Simulation summary

The recoil ejection of Hf from the surface of rearranged form of bare monoclinic HfO2(001) (Hf sitting 0.92 Å below the top atom, 5-fold coordinated to substrate O, kicked straight out along the normal, lateral cell area 1.06 nm², 0 K) was studied in DFT (r2SCAN), where its mean length of its Hf-O bonds to the surface (before the kick) equals 2.05 Å, its net Bader charge of the kicked hafnium atom prior to recoil equals 2.56 e and its avg. Bader charge (bonded O neighbors, pre-kick) equals -1.28 e.